Calculations on a Zn atom (with a share of the trapped electrons; neighbours O at 1.99, 2.02, 2.04 and 2.19 Å; nearest metal In at 2.73 Å; 2.15 Å from the defect) at an O vacancy (charge 0; the missing O was bonded to 2 In, 1 Ga and 1 Zn; nearest metals In at 2.1 Å, Zn at 2.2 Å, In at 2.3 Å, Ga at 2.4 Å and Zn at 3.3 Å) in non-crystalline InGaZnO4 with HSE06 on r2SCAN geometries (remark: such values missed their lab check; a learned potential made the glass) yield a ⁶⁷Zn NMR quadrupolar coupling parameter C_Q of 9.5 MHz and a ηQ of 0.18.